Computed values

## Ba<sub>4</sub>SbBr<sub>5</sub> (space group C2/m), (010) slab, t<sub>film</sub> = 9.8 Å
PBEsol+D3(BJ) results
electron affinity χ: 2.86 eV

## ordered Ge<sub>0.25</sub>Si<sub>0.75</sub> (space group I-42d), (110) slab, 3.9 Å thick hydrogen-passivated film
PBEsol results
electron affinity χ: 2.97 eV

## CuBiO2 (space group C2/m), (010) surface, 3.6 Å film
HSE06 results
electron affinity χ: 2.72 eV

## BiAs<sub>3</sub>Se<sub>6</sub> (space group P2<sub>1</sub>/m), (010) slab, t<sub>film</sub> = 7.7 Å
PBEsol results
electron affinity χ: 4.62 eV

## MnC2O6 (space group R-3, #148), sheet, layer count 4
HISS results
electron affinity χ: 5.89 eV

## In<sub>2</sub>S<sub>3</sub> (space group Fddd), (010) slab, t<sub>film</sub> = 10.7 Å
r²SCAN results
electron affinity χ: 4.84 eV

## TeSe<sub>5</sub> (space group C2), (100) slab, t<sub>film</sub> = 10.5 Å
HSE06@PBE results
electron affinity χ: 4.75 eV

## RhPoBr, sheet
TM results
electron affinity χ: 3.90 eV

## RbSbO<sub>2</sub> (space group C2/c), (001) slab, t<sub>film</sub> = 4.7 Å
r2SCAN+D3(BJ)-ATM results
electron affinity χ: 1.81 eV

## RbNaHgF6 (space group P312), (11-20) surface, 8.8 Å film
vdW-DF3-opt1 results
electron affinity χ: 7.69 eV

## NiMgO<sub>3</sub> (space group R-3), (0001) slab, t<sub>film</sub> = 13.5 Å
TASK results
electron affinity χ: 5.44 eV

## ordered BiSbSe<sub>1.5</sub>Te<sub>1.5</sub>, two-dimensional (2D) nanosheet
HISS results
electron affinity χ: 4.91 eV

## AgRbI<sub>2</sub> (space group I-4m2), (100) slab, t<sub>film</sub> = 9.0 Å
LDA results
electron affinity χ: 3.32 eV

## NiCaO<sub>3</sub> (space group R-3c), (11-20) slab, t<sub>film</sub> = 10.6 Å
HSE06 results
electron affinity χ: 6.58 eV

## Bi<sub>2</sub>Te<sub>2</sub>Se (space group P2<sub>1</sub>/m), (010) slab, t<sub>film</sub> = 10.8 Å
TM results
remark: doubtful: the cell's symmetry or starting geometry may have kept it from a lower structure
electron affinity χ: 4.66 eV

## AuSr<sub>2</sub>N (space group P2<sub>1</sub>/m), (010) slab, t<sub>film</sub> = 7.8 Å
r²SCAN results
electron affinity χ: 2.71 eV

## KTlCl2 (space group Fm-3m), (110) surface, 10.6 Å film
LDA results
electron affinity χ: 2.43 eV

## ZrRa<sub>2</sub>O<sub>4</sub> (space group I4/mmm), (100) slab, t<sub>film</sub> = 10.5 Å
r2SCAN+rVV10 results
electron affinity χ: 1.09 eV

## ordered W<sub>0.5</sub>Mo<sub>0.5</sub>STe, neutral sulfur antisite on the tellurium site (next to 2 Mo and 1 W) in a sheet, supercell of 36 atoms
PBEsol results
remark: doubtful
electron affinity χ: 3.34 eV

## PbS (space group P2<sub>1</sub>/m), (010) slab, t<sub>film</sub> = 4.0 Å
HSE06 results
electron affinity χ: 2.84 eV
expt.: PbS (Fm-3m): electron affinity = 4.6 eV (300 K)

## ordered Ca<sub>2</sub>NBr<sub>0.5</sub>I<sub>0.5</sub> (space group R-3m), (11-20) slab, t<sub>film</sub> = 7.4 Å
PBEsol results
electron affinity χ: 1.96 eV

## SnAlBaH, (11-20)-oriented slab, slab thickness of about 11 Å, indexed in the ordered cell, H atoms nearest the surface replaced with I
WC results
electron affinity χ: 3.70 eV

## CdLiBO<sub>3</sub> (space group P-1), (110) slab, t<sub>film</sub> = 4.4 Å
r2SCAN+D3(BJ) results
electron affinity χ: 2.62 eV

## Al<sub>2</sub>Ge<sub>2</sub>O<sub>7</sub> (space group P2<sub>1</sub>/c), (010) slab, t<sub>film</sub> = 9.6 Å
PBEsol results
electron affinity χ: 4.86 eV